DFT results

r2SCAN gives Ti substituting for Al at the coincidence interface of Al3Sc(111) with N-terminated WC-type TaN(0001) (Γ = 1/0.87 atoms/nm², 1:4 interface supercell, twisted by 0°, TaN lattice strained -1.6% and -1.6%) (remark: not checked against measurements; an idealized interface, with no sites tried inside the TaN; a lower, rearranged form isn't counted; may not be fully relaxed; the conductor would break within itself first; the fracture surfaces are metastable) a free-surface segregation energy from a substitutional site in bulk Al3Sc (negative if bound) (solute on the Al3Sc fracture surface) of 0.02 eV.